{"compound": "Co2Al9", "space_group": "P21/c", "system": "(111) surface", "method": "DFT-r2SCAN", "adsorption energy E_ads of Cl at the r2SCAN level [eV]": -1.92, "E_ads of OH (r2SCAN) [eV]": -1.86, "E_ads(Cl) − E_ads(OH) (r²SCAN) [eV]": -0.05}